Computed values

r2SCAN on HSE06 geometries gives the ($\mathrm{V_{B}}$–$\mathrm{O_{N}}$) defect complex in cubic boron nitride (F$\bar{4}$3m) (charge +1, spin 3/2, about C3v symmetry, nucleus: B with 4 N at 1.53 to 1.57 Å, 1.53 Å from the atom with the most spin, mean of 3 alike) (remark: a state with opposed spins is lower; not HSE06's ground state) a nuclear quadrupole coupling constant of ¹¹B of 0.34 MHz and a ∫(ρ↑ − ρ↓) dV over the atom's Voronoi cell of -0.008 electrons.